HISS run on Ti on Si's site near the interface of SiO2 on the polar faces of 4H-SiC, 1.3 Å into the amorphous SiO2 from interface 2, the C face, (000-1), of 4H-SiC against SiO2, at a site bonded to 1 C + 3 O (remark: one site in one model; the same calculation in HSE06 missed its lab check) finished: thermodynamic transition level ε(0/-1) relative to the 4H-SiC valence band maximum = 3.62 eV